At the GGA-PBE level, MgSiO3 (C2/m, monoclinic) shows a formation energy from the elements of -2.6 eV per atom. As measured, MgSiO3 (enstatite, Pbca) has a formation enthalpy of -1549 kJ/mol (298 K). According to PET-OMat-S (machine-learned potential), NiTi3Si4 (Pmc21, orthorhombic) has a formation energy from the elements of -0.6 eV per atom. According to WC, TeSe5 (P1) (remark: doubtful: it includes the strain energy of another functional's geometry) has a formation energy from the elements of 0.1 eV per atom. According to revPBE+D3(BJ), Cs2PbSnI5Br (Pmmm) has a formation energy from the elements of -1.6 eV per atom. According to GGA-PBEsol, PbSnSSe (R3m) has a formation energy from the elements of -0.5 eV per atom. At the r²SCAN level, Sn2ZrPb3O9 (Cm, monoclinic) (remark: doubtful: it includes the strain energy of another functional's geometry) shows a formation energy from the elements of -2.1 eV per atom. At the rev-vdW-DF2 level, W3MoSe2Te6 (Pmm2, orthorhombic) shows a formation energy from the elements of -0.2 eV per atom. At the r2SCAN+D3(BJ) level, orthorhombic tridymite (SiO2) (C2221, orthorhombic) (remark: doubtful: it includes the strain energy of another functional's geometry) shows a formation energy from the elements of -3.1 eV per atom. As measured, SiO2 (alpha quartz, P3121) has a formation enthalpy of -910.94 kJ/mol. According to PBE+D3(BJ), BiSbTe3 (R3m, rhombohedral) has a formation energy from the elements of -0.2 eV per atom. According to GGA-PBEsol, a nanosheet of SnTiSe4 (C2/m, monoclinic) (1-layer-thick film) (remark: doubtful: it includes the strain energy of another functional's geometry) has a formation energy from the elements of -0.7 eV per atom. According to DFT-LDA, a sheet of Sb2Se2Te (R3m) (1 layer) (remark: doubtful: it includes the strain energy of another functional's geometry) has a formation energy from the elements of -0.2 eV per atom. According to MACE-MPA-0+D3(BJ) (machine-learned potential), As4S2Se2Br3Cl (Pm, monoclinic) has a formation energy from the elements of -0.4 eV per atom. According to GGA-PBE, BaSrOI2 (Ima2) has a formation energy from the elements of -2.2 eV per atom. At the RPBE level, BiCa4SbO (Cmcm, orthorhombic) (remark: doubtful: it includes the strain energy of another functional's geometry) shows a formation energy from the elements of -1.5 eV per atom. According to LAK, tetragonal zircon BiVO4 (I41/amd) has a formation energy from the elements of -2.2 eV per atom. At the PBE+D3(BJ) level, In4TeSeS2 (P3m1, trigonal) shows a formation energy from the elements of -0.5 eV per atom. According to PET-MAD-S 1.6 (machine-learned potential), Al3GaSc2N6 (Cm, monoclinic) has a formation energy from the elements of -1.5 eV per atom. At the DFT-LDA level, Ga5In3Te2Se2S4 (P3m1, trigonal) (remark: doubtful: it includes the strain energy of another functional's geometry) shows a formation energy from the elements of -0.5 eV per atom. According to GGA-PBEsol, NbSbO5 (Cmc21, orthorhombic) has a formation energy from the elements of -1.9 eV per atom. At the r²SCAN level, ordered Hf0.5Zr0.5W2 (F-43m, cubic) (remark: doubtful: it includes the strain energy of another functional's geometry) shows a formation energy from the elements of -0.2 eV per atom. According to PBE+D3(BJ), Mo3S4Se2 (Cm, monoclinic) has a formation energy from the elements of -0.9 eV per atom. At the MACE-MPA-0 (machine-learned potential) level, Cu3Co2 (R-3m, rhombohedral) shows a formation energy from the elements of 0.1 eV per atom. According to DFT-LDA, MoSeTe (R3m, rhombohedral) (remark: doubtful: it includes the strain energy of another functional's geometry) has a formation energy from the elements of -0.5 eV per atom. According to PET-OMAD-S+D3(BJ) (machine-learned potential), Li3PSe4 (I-42m) has a formation energy from the elements of -0.7 eV per atom.